Simulation summary

At the r2SCAN meta-GGA level, the (001) surface plane of magnesium acetylide [I4/mmm] (11.2 Å thin film) shows a calculated band gap of 2.7 eV.